Calculations on Nb5Fe [C2/m] (on the lattice of Zr5Fe) with DFT (PBEsol) yield a mean nearest-neighbour distance of 2.913 Å and an average distance from the Nb site to its first coordination shell of 3.130 Å.
With PBEsol+DMFT, we obtain for TcPt3O6 [Cmmm] (+3% biaxial strain in the (010) plane, other dimensions held) a computed bandgap of 0.00 eV.
Calculations on tetragonal SrIr<sub>2</sub>P<sub>2</sub> [I4/mmm, No. 139] with hybrid DFT (HSE06) yield a computed bandgap of 0.00 eV.
Calculations on monoclinic Ti<sub>5</sub>Co<sub>2</sub> [C2/c, No. 15] (15 GPa) with DFT (r2SCAN) yield a d<sub>max</sub> from Ti to its first coordination shell of 2.995 Å and a volume change of -9.565 %.
Calculations on tetragonal Os<sub>2</sub>PO<sub>5</sub> [I4<sub>1</sub>/amd, No. 141] (-1% [001] uniaxial strain) with BLYP yield a near-Fermi-level density of states (DOS, window half-width ≈ 0.4 eV) of 0.122 states/eV per atom.
With DFT (PBEsol), we obtain for AcMnTeO6 [P-31c] a near-E<sub>F</sub> spin polarization of 63.70 %, a largest local spin magnetic moment μ<sub>spin</sub> of 3.570 Bohr magnetons and an energy relative to the ordered P312 structure of 30.69 meV atom⁻¹.
With DFT (PBEsol), we obtain for TaNi5Al4 [P4/mmm] a V/N of 12.1 Å³ per atom.
Calculations on Nb3MoC4 [R-3m] with DFT (PBEsol) yield a near-Fermi-level density of states (DOS, window half-width ≈ 0.2 eV) of 0.394 states/eV per atom, a Voigt–Reuss–Hill shear modulus of 211.0 GPa, a Young's modulus (Voigt–Reuss–Hill average) of 521.7 GPa, an elastic stiffness coefficient c<sub>11</sub> of 594.8 GPa, an elastic stiffness coefficient c<sub>12</sub> of 176.4 GPa and an elastic stiffness coefficient c<sub>13</sub> of 217.6 GPa.